{"compound": "Mn12NiCl26", "space_group": "P-3", "method": "r2SCAN+U", "net spin moment [μB/atom]": 1.5}
{"compound": "AuLuRb2Br6", "space_group": "I4/mmm", "method": "r2SCAN+rVV10", "net spin moment [μB/atom]": 0.0}
{"compound": "Sb2Se2S", "space_group": "Pnma", "method": "r2SCAN+rVV10", "net spin moment [μB/atom]": 0.0}
{"compound": "AlNbZr", "space_group": "Pnma", "method": "r²SCAN", "net spin moment [μB/atom]": 0.0}
{"compound": "HfK2F6", "space_group": "Cmcm", "method": "r²SCAN", "net spin moment [μB/atom]": 0.0}
{"compound": "MnVAs2", "space_group": "Pmc21", "method": "r²SCAN", "net spin moment [μB/atom]": 0.0}
{"compound": "BaPb2I3Cl3", "space_group": "P-6", "method": "HSE06+D3", "net spin moment [μB/atom]": 0.0}
{"compound": "CsAu3Se2", "space_group": "P-3m1", "method": "r2SCAN+rVV10", "net spin moment [μB/atom]": 0.0}
{"compound": "MnS", "space_group": "P-3m1", "method": "GGA-PBE", "net spin moment [μB/atom]": 0.0}
{"compound": "MoU4Si3", "space_group": "I4/mcm", "method": "r²SCAN", "net spin moment [μB/atom]": 0.0}
{"compound": "ordered Bi2Te1.25S1.75", "space_group": "Pm", "method": "GGA-PBE", "net spin moment [μB/atom]": 0.0}
{"compound": "KScTe2", "space_group": "R-3m", "method": "HSE", "net spin moment [μB/atom]": 0.0}
{"compound": "ordered Cs2SbI1.5Cl4.5", "space_group": "P4/nmm", "method": "HSEsol", "net spin moment [μB/atom]": 0.0}
{"compound": "Ni5Zr", "space_group": "P6/mmm", "method": "GGA-PBE", "net spin moment [μB/atom]": 0.2}
{"compound": "TcLi2Cl6", "space_group": "C2/m", "method": "r²SCAN", "net spin moment [μB/atom]": 0.0}
{"compound": "Zr8Mo4O49P8", "space_group": "P1", "method": "r2SCAN+U", "net spin moment [μB/atom]": 0.0}